DFT results

3-layer stack of InSe in AbbA BccB CbbC stacking, sites lettered from the bottom, anions in capitals
functional: DFT (LDA)
remark: not checked against measurements; the LDA lacks long-range dispersion
layer-layer binding energy per vdW interface: 10.05 meV Å⁻²

antiparallel SnS₂ homobilayer switching from AbC AcB to AbC BaC stacking by interlayer sliding, at +2% biaxial strain, sites lettered from the bottom, anions in capitals
functional: DFT (LDA)
remark: not checked against measurements; the LDA lacks long-range dispersion
layer-layer binding energy: 11.43 meV Å⁻²

bilayer of α-In2Se3 (fourfold side down) sliding from AbBcA BcCaB to AbBcA CaAbC stacking, sites lettered from the bottom, anions in capitals
functional: DFT (LDA)
remark: not checked against measurements; rough, as the gap is nearly or fully closed; a layer's own planes slip at some shifts, so it may keep its form only by symmetry; the LDA lacks long-range dispersion
interlayer binding energy (in AbBcA BcCaB stacking): 11.90 meV/Å²

bilayer of α-In2Se3-type Ga2Se3 (fourfold side up) on α-In2Se3-type Ga2Se3 (fourfold side down) sliding from AbBcA BcAaB to AbBcA CaBbC stacking, sites lettered from the bottom, anions in capitals
functional: DFT (LDA)
remark: not checked against measurements; the LDA lacks long-range dispersion
interlayer binding energy (in AbBcA BcAaB stacking): 11.30 meV/Å²

bilayer of α-In2Se3-type In2S3 (fourfold side up) on α-In2Se3-type In2S3 (fourfold side down) sliding from AbBcA BcAaB to AbBcA CaBbC stacking, sites lettered from the bottom, anions in capitals
functional: optB86b-vdW
remark: not checked against measurements; sensitive to the choice of valence shells
interlayer binding energy (in AbBcA BcAaB stacking): 20.11 meV/Å²
peak interlayer shear stress (out of AbBcA BcAaB stacking): 411 MPa

a parallel bilayer of CdI2-type CaCl2 on InSe sliding from AbbA BcA to AbbA CaB stacking, sites lettered from the bottom, anions in capitals, strained to a common lattice
functional: optB86b-vdW
remark: not checked against measurements; sensitive to the choice of valence shells
interlayer binding energy (in AbbA CaB stacking): 15.39 meV/Å²
sliding barrier (out of AbbA CaB stacking): 19.80 meV per unit cell
sliding barrier per area (out of AbbA CaB stacking): 1.404 meV/Å²
sliding barrier (out of AbbA BcA stacking): 13.81 meV per unit cell
peak interlayer shear stress (out of AbbA CaB stacking): 298 MPa

AbA/BcB/CaC-stacked 3-layer WSe₂, sites lettered from the bottom, anions in capitals
functional: r2SCAN+rVV10
remark: not checked against measurements
layer-layer binding energy per vdW interface: 21.64 meV Å⁻²

7L MoSe₂ (AbA BcB CaC AbA BcB CaC AbA), sites lettered from the bottom, anions in capitals
functional: r2SCAN+rVV10
remark: not checked against measurements
layer-layer binding energy per vdW interface: 21.79 meV Å⁻²